{"formula": "CFe6Ga2", "sg": "P4/mmm", "case": "-2.4% equibiaxial strain in (100)", "xc": "LDA", "net magnetization [μ_B/atom]": 1.10}
{"formula": "bcc Fe", "xc": "r2SCAN", "net magnetization [μ_B/atom]": 2.65, "observed": "saturation moment per atom = 2.2 μB (bcc)"}